DFT results

- M-phase (P21/c) HfO2 (011) film with 8 layers of metal ions and vacuum on both sides, with 1 HCl taken up on each face per 37 Å² cell: r²SCAN+rVV10 (remark: the same calculation in HSE06 missed its lab check; sensitive to the arrangement of H; the k-mesh can miss a band edge) IE from the bulk valence band edge (two-face mean) 7.98 eV
- a free-standing (101) film of 6 cation layers cut from rutile (P42/mnm) TiO2, in-plane lattice relaxed, with areas as cut, bare: one-shot HSE06 on r²SCAN+rVV10 orbitals and geometries (remark: not checked against measurements; the k-mesh can miss a band edge) average ionization potential of the two surfaces 7.68 eV
- freestanding (100)-oriented nonpolar Pbcn ZrO2 thin film with a thickness of 6 cation layers, indexed on a 5.0 × 5.6 × 5.2 Å cell, at +3% biaxial strain, bare: one-shot HSE06 on r²SCAN+rVV10 orbitals and geometries (remark: this method missed its lab check; the Pbcn crystal isn't quite a minimum; the k-mesh can miss a band edge) IE from the bulk valence band edge (two-face mean) 8.63 eV
- M-phase (P21/c) Hf0.5Zr0.5O2 (100) film with 6 layers of metal ions and vacuum on both sides, Hf and Zr in alternate planes, at +3% biaxial strain, bare: HSE06 on r²SCAN+rVV10 geometries (remark: not checked against measurements; the k-mesh can miss a band edge) average ionization potential of the two surfaces 8.29 eV, EA (average of both surfaces) 3.35 eV, calculated Eg (counting any surface states) 4.94 eV
- free-standing (110) film of 3 cation layers cut from zinc blende (F-43m) AlN, indexed on a 4.4 × 4.4 × 4.4 Å cell, bare: HSE06 on r²SCAN+rVV10 geometries (remark: this method missed its lab check; the k-mesh can miss a band edge) IE from the bulk valence band edge (two-face mean) 6.73 eV